Simulation summary

Formula, Space group, System, Method, Remark, Result
w-AlN, -, "Zr-O pair (Zr_Al–O_N), charge state -2", r2SCAN, -, mean Bader charge on 2 Al atoms at 2.0 Å from the defect centre 2.21 e; QTAIM charge of a single Al atom 2.5 Å away from the defect centre 1.35 e; QTAIM charge of a single N atom 2.5 Å away from the defect centre -2.24 e; QTAIM charge of a single N atom 2.7 Å away from the defect centre -2.40 e; QTAIM charge of a single Al atom 2.9 Å away from the defect centre 2.40 e; Bader charge of one N atom 3.0 Å from the defect center (lower value of the 2 types at that distance) -2.36 e
SiO2/relaxed Si0.75Ge0.25(001), -, Ge atom (bonded to 3 Si at 2.38 to 2.48 Å; 0.0 Å from the defect's centre; 0.4 Å into the Si0.75Ge0.25 from the interface) at a Ge dangling bond (backed by three Si) (charge -1; 0.4 Å into the Si0.75Ge0.25 from the interface) in a stack, PBEsol ΔSCF on HSE06 geometries, atoms' shifts narrowly missed their lab check; one small model of the interface; the alloy is an ordered stand-in, "ΔEB(Ge 2p) relative to the same atom in the defect-free system -1.37 eV; Ge 2p ΔBE, initial-state part (with defect minus without, same atom) -1.24 eV; final-state relaxation contribution to the Ge 2p BE shift vs. the same atom with no defect -0.13 eV"
Zn(C2H5)F on Pt(111), -, -, optB88-vdW//rev-vdW-DF2, the same calculation in rev-vdW-DF2 missed its lab check on binding energies, Gibbs adsorption energy within the harmonic approximation at 200 °C and 10 Pa -0.03 eV; Gibbs adsorption energy within the harmonic approximation at 300 °C and 10 Pa 0.21 eV; Gibbs adsorption energy within the harmonic approximation at 400 °C and 10 Pa 0.45 eV
wurtzite GaN, P63mc, "Ge on Ga's site next to Mg on Ga's site, charge 0, C1 symmetry, local vibrational mode: the 2nd highest of 4, in a phonon gap", RPBE at r2SCAN's lattice, "its lab check passed, but had no case like this", harmonic vibrational wavenumber 371 1/cm